Computed values

With DFT-r2SCAN, we obtain for an O atom (bonded to 1 In and 3 Zn at 1.92 to 2.24 Å) in a-InGaZnO4 (defect-free, quenched sample 1) (remark: such values missed their lab check; a learned potential made the glass) a quadrupole coupling C_Q of ¹⁷O of -1.73 MHz and a field-gradient asymmetry η of 0.48.